First-principles data

Calculations on oxygen vacancy containing two hydrogen atoms, low-density amorphous InGaZnO$_{4}$, 4.75 g/cc with DFT-r2SCAN (remark: a learned potential made the glass; not checked against measurements) yield a standard deviation among sites of the lowest barrier to a single H jump between cations, q = 0 of 0.28 eV.
With DD-PBE0, we obtain for interstitial Cl in amorphous In-Zn oxide (In:Zn = 2:1) (remark: a learned potential made the glass; not checked against measurements; a lower hop is often missed; one hop doesn't show how mobile it is) a standard deviation over sites of the lowest single-hop barrier for Cl migration, charge -1 of 0.85 eV.
With DFT-HSE06, we obtain for amorphous indium gallium zinc oxide (In:Ga:Zn = 5:1:3 in atomic ratio) with interstitial oxygen (remark: a learned potential made the glass; not checked against measurements; it may sooner change its charge at most sites; a lower hop is often missed) a standard deviation over sites of the lowest single-hop barrier (charge -2, the spare oxide ion moves on) of 0.20 eV and a standard deviation over sites of the lowest single-hop barrier (charge 0, the O-O bond passes to another pair of O) of 0.27 eV.